First-principles data

We ran PBEsol (partly with r²SCAN force constants) + T-matrix and Boltzmann transport on interstitial silicon in cubic diamond (C) (charge -1, 1 unpaired electron, no free-carrier scattering, 1e20 defects/cm³) (remark: the same calculation in r2SCAN missed its lab check on dopants that give free carriers; leaves out scattering by the defect's spin or reorientation; from a small supercell, whose images affect the defect strongly) and found that its mean defect-induced phonon scattering rate at 4 THz is 2.4 ns⁻¹, its mean defect-induced phonon scattering rate at 6 THz is 180 ns⁻¹, its mean defect-induced phonon scattering rate at 8 THz is 36 ns⁻¹, its mean defect-induced phonon scattering rate at 12 THz is 250 ns⁻¹, its mean defect-induced phonon scattering rate at 16 THz is 210 ns⁻¹ and its mean defect-induced phonon scattering rate at 24 THz is 140 ns⁻¹. We ran r²SCAN + T-matrix and Boltzmann transport on zinc replacing gallium in α-Ga$_{2}$O$_{3}$ (charge -1, no free-carrier scattering, 1e20 defects/cm³) (remark: this method missed its lab check on dopants that give free carriers; the defect's scattering is probably a little low) and found that its mean defect-induced phonon scattering rate at 1.5 THz is 0.13 ns⁻¹, its mean defect-induced phonon scattering rate at 2 THz is 0.44 ns⁻¹, its mean defect-induced phonon scattering rate at 3 THz is 4.2 ns⁻¹, its mean defect-induced phonon scattering rate at 4 THz is 26 ns⁻¹, its mean defect-induced phonon scattering rate at 6 THz is 28 ns⁻¹ and its mean defect-induced phonon scattering rate at 8 THz is 57 ns⁻¹. When interstitial H in MgO (Fm-3m) (charge +1, no free-carrier scattering, 1e20 defects/cm³) is calculated with r²SCAN + T-matrix and Boltzmann transport (remark: this method missed its lab check on dopants that give free carriers; the defect's scattering is probably a little low), the mean defect-induced phonon scattering rate at 2 THz is 1.4 ns⁻¹, the mean defect-induced phonon scattering rate at 3 THz is 8.7 ns⁻¹, the mean defect-induced phonon scattering rate at 4 THz is 35 ns⁻¹, the mean defect-induced phonon scattering rate at 6 THz is 120 ns⁻¹, the mean defect-induced phonon scattering rate at 8 THz is 88 ns⁻¹ and the mean defect-induced phonon scattering rate at 12 THz is 120 ns⁻¹. When interstitial iron in 4H-SiC (P6$_{3}$mc) (4H polytype, charge -2, no free-carrier scattering, 1e20 defects/cm³) is calculated with r²SCAN + T-matrix and Boltzmann transport (remark: this method missed its lab check on dopants that give free carriers; the defect's scattering is probably a little low), the mean defect-induced phonon scattering rate at 2 THz is 0.44 ns⁻¹, the mean defect-induced phonon scattering rate at 3 THz is 2.7 ns⁻¹, the mean defect-induced phonon scattering rate at 4 THz is 11 ns⁻¹, the mean defect-induced phonon scattering rate at 6 THz is 140 ns⁻¹, the mean defect-induced phonon scattering rate at 8 THz is 160 ns⁻¹ and the mean defect-induced phonon scattering rate at 12 THz is 87 ns⁻¹. We ran HSE06 (partly with r²SCAN force constants) + T-matrix and Boltzmann transport on Ag on In's site in bixbyite In2O3 (Ia-3) (C2-symmetric In site, neutral, 1e20 defects/cm³) (remark: the same calculation in r2SCAN missed its lab check; the change in the bonds probably reaches beyond the atoms calculated) and found that its mean defect-induced phonon scattering rate at 0.5 THz is 0.012 ns⁻¹, its mean defect-induced phonon scattering rate at 1 THz is 0.18 ns⁻¹, its mean defect-induced phonon scattering rate at 1.5 THz is 0.88 ns⁻¹, its mean defect-induced phonon scattering rate at 2 THz is 3.0 ns⁻¹, its mean defect-induced phonon scattering rate at 3 THz is 16 ns⁻¹ and its mean defect-induced phonon scattering rate at 4 THz is 32 ns⁻¹. We ran r²SCAN + T-matrix and Boltzmann transport on a vacancy on P's site in InP (charge +1, no free-carrier scattering, 1e20 defects/cm³) (remark: this method missed its lab check on dopants that give free carriers; the defect's scattering is probably a little low; a lower structure may have been missed; this charge state may not be the stable one) and found that its mean defect-induced phonon scattering rate at 0.5 THz is 0.47 ns⁻¹, its mean defect-induced phonon scattering rate at 1 THz is 140 ns⁻¹, its mean defect-induced phonon scattering rate at 1.5 THz is 44 ns⁻¹, its mean defect-induced phonon scattering rate at 2 THz is 56 ns⁻¹ and its mean defect-induced phonon scattering rate at 3 THz is 83 ns⁻¹. When a vacancy on Al's site in AlAs (charge -3, no free-carrier scattering, 1e20 defects/cm³) is calculated with PBEsol (partly with r²SCAN force constants) + T-matrix and Boltzmann transport (remark: the same calculation in r2SCAN missed its lab check on dopants that give free carriers; the defect's scattering is probably a little low; the change in the bonds probably reaches beyond the atoms calculated; a lower structure may have been missed; this charge state may not be the stable one), the mean defect-induced phonon scattering rate at 0.5 THz is 0.096 ns⁻¹, the mean defect-induced phonon scattering rate at 1 THz is 1.9 ns⁻¹, the mean defect-induced phonon scattering rate at 1.5 THz is 14 ns⁻¹, the mean defect-induced phonon scattering rate at 2 THz is 72 ns⁻¹, the mean defect-induced phonon scattering rate at 3 THz is 88 ns⁻¹ and the mean defect-induced phonon scattering rate at 4 THz is 84 ns⁻¹. We ran HSE06 (partly with r²SCAN force constants) + T-matrix and Boltzmann transport on a vacancy on O's site in rhombohedral GaInZnO$_{4}$ (R3m) (ordered model, (3 Ga + 1 Zn)-coordinated O site, neutral, 1e20 defects/cm³) (remark: the same calculation in r2SCAN missed its lab check; the real, disordered material conducts heat much less well; a lower structure may have been missed; this charge state may not be the stable one) and found that its mean defect-induced phonon scattering rate at 0.5 THz is 0.016 ns⁻¹, its mean defect-induced phonon scattering rate at 1 THz is 0.25 ns⁻¹, its mean defect-induced phonon scattering rate at 1.5 THz is 1.3 ns⁻¹, its mean defect-induced phonon scattering rate at 2 THz is 5.8 ns⁻¹, its mean defect-induced phonon scattering rate at 3 THz is 53 ns⁻¹ and its mean defect-induced phonon scattering rate at 4 THz is 27 ns⁻¹. When phosphorus replacing oxygen in alpha-Al$_{2}$O$_{3}$ (R$\bar{3}$c) (charge -1, no free-carrier scattering, 1e20 defects/cm³) is calculated with r²SCAN + T-matrix and Boltzmann transport (remark: this method missed its lab check on dopants that give free carriers; the defect's scattering is probably a little low), the mean defect-induced phonon scattering rate at 2 THz is 1.3 ns⁻¹, the mean defect-induced phonon scattering rate at 3 THz is 8.1 ns⁻¹, the mean defect-induced phonon scattering rate at 4 THz is 39 ns⁻¹, the mean defect-induced phonon scattering rate at 6 THz is 270 ns⁻¹, the mean defect-induced phonon scattering rate at 8 THz is 220 ns⁻¹ and the mean defect-induced phonon scattering rate at 12 THz is 220 ns⁻¹. When a substitutional antimony impurity in Si (charge +1, no free-carrier scattering, 1e20 defects/cm³) is calculated with HSE06 (partly with r²SCAN force constants) + T-matrix and Boltzmann transport (remark: the same calculation in r2SCAN missed its lab check on dopants that give free carriers), the mean defect-induced phonon scattering rate at 1 THz is 0.36 ns⁻¹, the mean defect-induced phonon scattering rate at 1.5 THz is 2.6 ns⁻¹, the mean defect-induced phonon scattering rate at 2 THz is 17 ns⁻¹, the mean defect-induced phonon scattering rate at 3 THz is 310 ns⁻¹, the mean defect-induced phonon scattering rate at 4 THz is 85 ns⁻¹ and the mean defect-induced phonon scattering rate at 6 THz is 67 ns⁻¹. We ran HSE06 (partly with r²SCAN force constants) + T-matrix and Boltzmann transport on Si on As's site in zinc-blende InAs (F-43m) (charge -1, no free-carrier scattering, 1e20 defects/cm³) (remark: the same calculation in r2SCAN missed its lab check on dopants that give free carriers; the defect's scattering is probably a little low) and found that its mean defect-induced phonon scattering rate at 0.5 THz is 0.013 ns⁻¹, its mean defect-induced phonon scattering rate at 1 THz is 0.30 ns⁻¹, its mean defect-induced phonon scattering rate at 1.5 THz is 9.2 ns⁻¹ and its mean defect-induced phonon scattering rate at 2 THz is 16 ns⁻¹. When arsenic replacing gallium in GaN (charge +2, no free-carrier scattering, 1e20 defects/cm³) is calculated with HSE06 (partly with r²SCAN force constants) + T-matrix and Boltzmann transport (remark: the same calculation in r2SCAN missed its lab check on dopants that give free carriers; the defect's scattering is probably a little low), the mean defect-induced phonon scattering rate at 1 THz is 0.0069 ns⁻¹, the mean defect-induced phonon scattering rate at 1.5 THz is 0.041 ns⁻¹, the mean defect-induced phonon scattering rate at 2 THz is 0.15 ns⁻¹, the mean defect-induced phonon scattering rate at 3 THz is 1.1 ns⁻¹, the mean defect-induced phonon scattering rate at 4 THz is 6.8 ns⁻¹ and the mean defect-induced phonon scattering rate at 6 THz is 37 ns⁻¹. We ran r²SCAN + T-matrix and Boltzmann transport on arsenic replacing zinc in ZnO (charge +1, no free-carrier scattering, 1e20 defects/cm³) (remark: this method missed its lab check on dopants that give free carriers; the defect's scattering is probably a little low) and found that its mean defect-induced phonon scattering rate at 1.5 THz is 32 ns⁻¹, its mean defect-induced phonon scattering rate at 2 THz is 110 ns⁻¹, its mean defect-induced phonon scattering rate at 3 THz is 64 ns⁻¹ and its mean defect-induced phonon scattering rate at 4 THz is 69 ns⁻¹. We ran HSE06 (partly with r²SCAN force constants) + T-matrix and Boltzmann transport on antimony replacing aluminum in AlN (charge -2, no free-carrier scattering, 1e20 defects/cm³) (remark: the same calculation in r2SCAN missed its lab check on dopants that give free carriers; the defect's scattering is probably a little low; from a small supercell, whose images affect the defect strongly) and found that its mean defect-induced phonon scattering rate at 2 THz is 35 ns⁻¹, its mean defect-induced phonon scattering rate at 3 THz is 79 ns⁻¹, its mean defect-induced phonon scattering rate at 4 THz is 320 ns⁻¹, its mean defect-induced phonon scattering rate at 6 THz is 190 ns⁻¹, its mean defect-induced phonon scattering rate at 8 THz is 210 ns⁻¹ and its mean defect-induced phonon scattering rate at 12 THz is 180 ns⁻¹. When oxygen replacing nitrogen in InN (charge +1, no free-carrier scattering, 1e20 defects/cm³) is calculated with r²SCAN + T-matrix and Boltzmann transport (remark: this method missed its lab check on dopants that give free carriers; the defect's scattering is probably a little low), the mean defect-induced phonon scattering rate at 0.5 THz is 0.0013 ns⁻¹, the mean defect-induced phonon scattering rate at 1 THz is 0.030 ns⁻¹, the mean defect-induced phonon scattering rate at 1.5 THz is 0.20 ns⁻¹, the mean defect-induced phonon scattering rate at 2 THz is 0.91 ns⁻¹, the mean defect-induced phonon scattering rate at 3 THz is 8.8 ns⁻¹ and the mean defect-induced phonon scattering rate at 4 THz is 6.7 ns⁻¹. When antimony replacing arsenic in GaAs (neutral, 1e20 defects/cm³) is calculated with HSE06 (partly with r²SCAN force constants) + T-matrix and Boltzmann transport (remark: the same calculation in r2SCAN missed its lab check), the mean defect-induced phonon scattering rate at 0.5 THz is 0.0059 ns⁻¹, the mean defect-induced phonon scattering rate at 1 THz is 0.13 ns⁻¹, the mean defect-induced phonon scattering rate at 1.5 THz is 1.4 ns⁻¹, the mean defect-induced phonon scattering rate at 2 THz is 21 ns⁻¹, the mean defect-induced phonon scattering rate at 3 THz is 15 ns⁻¹ and the mean defect-induced phonon scattering rate at 4 THz is 1.9 ns⁻¹.